First-principles data

According to PBEsol, ScBi3Se2Te4 (Imm2) has a volume of 29.2 Å³ per atom.
According to MACE-MPA-0 (machine-learned potential), CuIn2BiSe2 (I-4m2, #119) (remark: without LO-TO splitting) has a highest zone-center phonon frequency of 181 cm⁻¹.
According to PBEsol, Pd3Co5 (Pmm2, #25) has a net magnetic moment of 1.25 μB per atom.
According to OFR2, WMo3P6Sb2 (Cm) (remark: doubtful: it includes the strain energy of another functional's geometry) has a formation energy of -0.31 eV per atom.
According to rVV10, PdCu4Sn (F-43m) has a calculated band gap of 0.00 eV.
According to optB88-vdW, MoFeIrPb (R3m, #160) (remark: doubtful: it includes the strain energy of another functional's geometry) has a formation energy of 0.60 eV per atom.
At the PET-MAD-S 1.6+D3(BJ) (machine-learned potential) level, Ca3SbBrCl2 (P4/mmm, #123) shows a shear modulus (Hill average) of 24.12 GPa, a Young's modulus (Hill average) of 58.58 GPa, an elastic constant C11 of 83.20 GPa, an elastic constant C12 of 8.25 GPa, an elastic constant C13 of 9.31 GPa and an elastic constant C33 of 87.30 GPa.
According to SevenNet-l3i5 (machine-learned potential), BaSc2B2O7 (Cmcm, #63) has a formation energy of -2.98 eV per atom.